Simulation summary

RPBE on rescaled r2SCAN geometries run on cubic Au (Fm-3m), freestanding [110]-oriented nanowire, 0.55 nm in diameter,, 4 atoms per repeat (remark: this method missed its lab check on elements' work functions) finished: work function = 5.10 eV
r2SCAN+rVV10 run on pseudomorphic Re on bare θ-TaN(0001), ending in Ta, 1 monolayer (remark: the slab's magnetism may be an artefact) finished: work function = 4.66 eV, shortest distance between the first layer and substrate Ta atoms = 2.53 angstrom, mean Bader charge per first-layer atom = -0.52 e, absolute value of the Hirshfeld-projected spin moment per atom, top layer = 0.00 Bohr magnetons, top-layer d-band center, ε_d − E_F = -0.61 eV
rev-vdW-DF2 run on adsorbed (CH3)3CN layer on Mo–N-terminated β-phase Mo2N(001), 1.08 nm² cell finished: WF at 3.7 per nm² = 2.97 eV, Δq_Bader per adsorbate (mean, negative for electron gain) at 3.7 nm⁻² = -0.83 e
r2SCAN+rVV10 run on pseudomorphic Ag on W(100), 1 monolayer (remark: the slab's magnetism may be an artefact) finished: work function = 4.42 eV, shortest distance between the first layer and substrate W atoms = 2.89 angstrom, mean Bader charge per first-layer atom = -0.27 e, absolute value of the Hirshfeld-projected spin moment per atom, top layer = 0.03 Bohr magnetons, top-layer d-band center, ε_d − E_F = -4.36 eV